DFT results

Task: estimate the hybrid DFT (HSE06) result for oxygen vacancy in amorphous mixed In–Ga oxide, metal ratio In:Ga = 1:5 (mean over sites) (remark: a learned potential made the glass; not checked against measurements).
Answer: lowest vacancy hopping barrier for a single hop in the +2 charge state 0.70 eV

Q: What does hybrid DFT (HSE06) give for hydrogen interstitial defect in amorphous In-Ga-Zn oxide of metal composition In:Ga:Zn = 3:2:1 (mean over 7 sites with 1 In + 1 Zn around the site) (remark: a learned potential made the glass; not checked against measurements; in r2SCAN it would probably ionise first at some sites)?
A: The lowest Em for one H jump from metal to metal, charge -1 is 0.79 eV.

Task: estimate the DFT (r2SCAN) result for one hydrogen atom at an oxygen vacancy site in amorphous InGaZnO4 with a low density of 5.24 g/cm³ (mean over sites) (remark: a learned potential made the glass; not checked against measurements).
Answer: lowest single-hop barrier from metal-bound H to hydroxyl, charge state +1 1.30 eV and lowest Em for one H jump from metal to metal, charge +1 1.30 eV

Q: What does HSE06 (relaxed in HSE06) give for hydrogen interstitial (H_i) in amorphous In2O3 (mean over sites) (remark: a learned potential made the glass; not checked against measurements; in r2SCAN it would probably ionise first at some sites; a larger cell would probably lower r2SCAN's barrier at some sites)?
A: The lowest Em for one H jump from metal to metal, charge -1 is 0.75 eV.

Q: What does HISS give for a-Ga2O3 containing one V_O (mean over sites) (remark: a learned potential made the glass; not checked against measurements; in r2SCAN it would probably ionise first at most sites; a larger cell would probably lower r2SCAN's barrier at most sites)?
A: The lowest vacancy hopping barrier for a single hop in the 0 charge state is 2.28 eV.

Task: estimate the HSE06 (relaxed in HSE06) result for an O vacancy holding two H in amorphous Ga-Zn oxide (Ga:Zn = 1:2) (mean over sites) (remark: a learned potential made the glass; not checked against measurements).
Answer: lowest Em for one H jump from metal to metal, charge 0 0.63 eV, lowest single-step Ea (2 M–H → M–H + O–H, q = 0) 1.52 eV and lowest activation energy Ea for forming H2 from two metal–hydrogen bonds in one step (charge 0) 1.55 eV

Task: estimate the DFT (r2SCAN) result for an O vacancy in amorphous In-Ga-Zn oxide (In:Ga:Zn = 10:1:1) (mean over sites) (remark: a learned potential made the glass; not checked against measurements).
Answer: lowest vacancy hopping barrier for a single hop in the +2 charge state 0.46 eV

Task: estimate the DD-PBE0 result for an O vacancy holding two H in amorphous In-Ga-Zn oxide (In:Ga:Zn = 3:1:2) (mean over sites) (remark: a learned potential made the glass; not checked against measurements; in r2SCAN it would probably ionise first at some sites).
Answer: lowest Em for one H jump from metal to metal, charge 0 0.71 eV

Task: estimate the DFT (r2SCAN) result for interstitial H in amorphous In-Ga-Zn oxide (In:Ga:Zn = 5:1:6) (mean over sites) (remark: a learned potential made the glass; not checked against measurements).
Answer: minimum single-hop proton migration barrier to another O, q = +1 0.58 eV

Q: What does DFT (r2SCAN) give for an O vacancy binding two H atoms in amorphous In-Ga-Zn-O (In:Ga:Zn = 3:1:1) (mean over sites) (remark: a learned potential made the glass; not checked against measurements)?
A: The lowest Em for one H jump from metal to metal, charge 0 is 0.56 eV and the lowest single-step Ea (2 M–H → M–H + O–H, q = 0) is 1.23 eV.

Task: estimate the HISS result for a single H substituting for one O in amorphous Ga–Zn oxide of composition Ga:Zn = 2:1 (mean over sites) (remark: a learned potential made the glass; not checked against measurements).
Answer: lowest single-hop barrier from metal-bound H to hydroxyl, charge state +1 1.61 eV and lowest Em for one H jump from metal to metal, charge +1 2.03 eV

Task: estimate the hybrid DFT (HSE06) result for hydrogen interstitial defect in amorphous In-Ga-Zn oxide of metal composition In:Ga:Zn = 2:1:3 (mean over 3 sites with 3 Zn around the site) (remark: a learned potential made the glass; not checked against measurements; in r2SCAN it would probably ionise first at some sites).
Answer: lowest Em for one H jump from metal to metal, charge -1 0.70 eV